{"formula": "cadmium zinc telluride (CdZn3Te4)", "sg": "P-43m", "xc": "rev-vdW-DF2", "V/N [Å³/atom]": 31.2}